Simulation summary

Q: What does hybrid DFT (HSE06) give for As_Zr in monoclinic ZrO2 (charge -2, spin 1/2, about C1 symmetry, nucleus: Zr with 7 O at 2.06 to 2.28 Å, 3.16 Å from the atom with the most spin) (remark: this charge is never the stable one)?
A: The quadrupolar coupling constant of ⁹¹Zr is -21.5 MHz, the asymmetry parameter of the electric-field-gradient (EFG) tensor is 0.76, the Voronoi atomic spin population ρ is 0.013 electrons and the d contribution to the site's PAW-sphere spin magnetisation is 0.007 electrons.